{"compound": "Pd₇Ti", "space_group": "No. 225", "method": "PET-OMat-S (machine-learned potential)", "remark": "without LO-TO splitting", "highest-frequency Γ mode without LO–TO splitting [1/cm]": 222}
{"compound": "As₂HfNiSr", "space_group": "No. 119", "method": "PET-OMat-S (machine-learned potential)", "remark": "without LO-TO splitting", "highest-frequency Γ mode without LO–TO splitting [1/cm]": 238}